DFT results

With r²SCAN, we obtain for monoclinic Sc2Ta3Ge4 in #14 a N(E_F) including spin-orbit coupling of 0.38 per eV per atom. Calculations on monoclinic PdAu2Bi4 in #12 with r2SCAN+rVV10 yield a N(E_F) including spin-orbit coupling of 0.52 per eV per atom. Calculations on skutterudite PrOs4P12 with r²SCAN yield a N(E_F) including spin-orbit coupling of 0.29 per eV per atom. Calculations on hexagonal Ti5FeSb3 in #193 with r²SCAN yield a N(E_F) including spin-orbit coupling of 0.71 per eV per atom. Calculations on tetragonal Ba2Pd3CuSn4 in #115 with r²SCAN yield a N(E_F) including spin-orbit coupling of 0.50 per eV per atom. Calculations on Y3PtIn3Si2 in P-62m with r²SCAN yield a N(E_F) including spin-orbit coupling of 0.48 per eV per atom. Calculations on tetragonal HfTiZnGa in #119 with r²SCAN yield a N(E_F) including spin-orbit coupling of 0.59 per eV per atom. With r²SCAN, we obtain for tetragonal TaCoNi2 in #139 a N(E_F) including spin-orbit coupling of 0.40 per eV per atom and a cohesive energy per atom with spin-orbit coupling (SOC) of 5.55 eV atom⁻¹. Calculations on cubic Hf3Au2Al in #227 with r²SCAN yield a N(E_F) including spin-orbit coupling of 0.62 per eV per atom. Calculations on tetragonal HfTi2Fe3 in #123 with r²SCAN yield a N(E_F) including spin-orbit coupling of 0.22 per eV per atom and a cohesive energy per atom with spin-orbit coupling (SOC) of 5.02 eV atom⁻¹. With r²SCAN, we obtain for monoclinic HfTa4Mo in #12 a N(E_F) including spin-orbit coupling of 1.16 per eV per atom. With r2SCAN+U, we obtain for rhombohedral Ba2FePtO6 in #166 a N(E_F) including spin-orbit coupling of 0.49 per eV per atom. With r2SCAN+rVV10, we obtain for rhombohedral ScInTe2 in #166 a N(E_F) including spin-orbit coupling of 0.14 per eV per atom. Calculations on rhombohedral Ca3Ni6Pd2Pt in #166 with r²SCAN yield a N(E_F) including spin-orbit coupling of 0.57 per eV per atom. Calculations on trigonal AgNi2I6 in #162 with r2SCAN+U+rVV10 yield a N(E_F) including spin-orbit coupling of 0.60 per eV per atom. With r²SCAN, we obtain for monoclinic iron platinum in #12 a N(E_F) including spin-orbit coupling of 0.66 per eV per atom and a cohesive energy per atom with spin-orbit coupling (SOC) of 5.14 eV atom⁻¹.